First-principles data

crystal; symmetry; system; functional; remark; result; lab value
alpha-GeTe; R3m; -; DFT-PBEsol; doubtful: the k-mesh, or the interpolation on it, may be too coarse; mean linear thermal expansion coefficient at 300 K 14.16 10⁻⁶/K; linear thermal expansion coefficient 23 10⁻⁶/K (298 K)
Ag2HgSiTe4; I-42m; -; HSE12; -; volume 31.5 Å³/atom; -
Hg3Mg2Se5; R3m; -; SevenNet-0 (machine-learned potential); -; "shear modulus (Hill average) 12.60 GPa; Young's modulus (Hill average) 34.50 GPa; elastic constant C11 65.04 GPa; elastic constant C12 35.13 GPa; elastic constant C13 31.92 GPa; elastic constant C33 68.63 GPa"; -
InGaGe2O7; Imma; -; DFT (LDA); -; energy of formation -1.91 eV/atom; -
TiRe3S6Te2; P3m1; -; BEEF-vdW; -; "density of states within about 0.4 eV of the Fermi level 0.704 states/eV per atom; largest spin moment on one atom 0.000 μB"; -
NaInO2; R-3m; -; PBEsol+D3; -; energy of formation -1.93 eV/atom; -
CdPt5P; P4/mmm; -; TM; -; volume 15.5 Å³/atom; -
Ti2Ru3Al; P4/mmm; +1.2% biaxial strain in the (001) plane; DFT-PBEsol; -; volume 14.0 Å³/atom; -